1. zinc indium gallium oxide ZnInGaO<sub>4</sub> [R3m, rhombohedral], substitutional manganese on the zinc site (Mn<sub>Zn</sub>), ordered approximant, +1 charged defect, 4 unpaired e⁻, excl. free-carrier scattering, directional avg.: PBEsol (partly with r2SCAN force constants) + T-matrix and Boltzmann transport (remark: the same calculation in r2SCAN missed its lab check on dopants that give free carriers; the defect's scattering is probably a little low; leaves out scattering by the defect's spin or reorientation; the real, disordered material conducts heat much less well) threshold defect concentration (10% decrease in lattice thermal conductivity κ<sub>lat</sub>, 300 K) 9.6e+19 cm⁻³
2. zinc telluride ZnTe, substitutional antimony on the tellurium site (Sb<sub>Te</sub>), q = -1, no scattering by free electrons or holes: PBEsol (partly with r2SCAN force constants) + T-matrix and Boltzmann transport (remark: the same calculation in r2SCAN missed its lab check on dopants that give free carriers; the defect's scattering is probably a little low; the change in the bonds probably reaches beyond the atoms calculated) threshold defect concentration (10% decrease in lattice thermal conductivity κ<sub>lat</sub>, 300 K) 1.9e+20 cm⁻³
3. wurtzite ZnO [P63mc], N on O's site, charge +1, 2 unpaired electrons, no free-carrier scattering, averaged over directions: HSE06 (partly with r2SCAN force constants) + T-matrix and Boltzmann transport (remark: the same calculation in r2SCAN missed its lab check on dopants that give free carriers; the defect's scattering is probably a little low; leaves out scattering by the defect's spin or reorientation; from a small supercell, whose images affect the defect strongly) threshold defect concentration (10% decrease in lattice thermal conductivity κ<sub>lat</sub>, 300 K) 5.2e+18 cm⁻³, threshold defect concentration (50% decrease in lattice thermal conductivity κ<sub>lat</sub>, 300 K) 7.9e+19 cm⁻³
4. aluminum nitride AlN, substitutional tantalum on the aluminum site (Ta<sub>Al</sub>), +1 charge state with 1 unpaired spin, without phonon-carrier scattering, isotropic average: r2SCAN + T-matrix and Boltzmann transport (remark: this method missed its lab check on dopants that give free carriers; the defect's scattering is probably a little low; leaves out scattering by the defect's spin or reorientation; the force constants are rough) threshold defect concentration (10% decrease in lattice thermal conductivity κ<sub>lat</sub>, 300 K) 1.3e+18 cm⁻³, threshold defect concentration (50% decrease in lattice thermal conductivity κ<sub>lat</sub>, 300 K) 3e+19 cm⁻³
5. alpha-aluminium oxide [R$\bar{3}$c], Bi on the Al site, charge +2, no free-carrier scattering, averaged over directions: r2SCAN + T-matrix and Boltzmann transport (remark: this method missed its lab check on dopants that give free carriers; the defect's scattering is probably a little low; may not be converged in the phonon mesh) threshold defect concentration (10% decrease in lattice thermal conductivity κ<sub>lat</sub>, 300 K) 1.1e+19 cm⁻³, threshold defect concentration (50% decrease in lattice thermal conductivity κ<sub>lat</sub>, 300 K) 2e+20 cm⁻³